Compound  Case  Method  Density of states within about 0.2 eV of the Fermi level [states/eV per atom]  Mean Fermi velocity [10⁵ m/s]
Pd  P = 1.5 GPa  GGA-PBEsol  2.124  3.001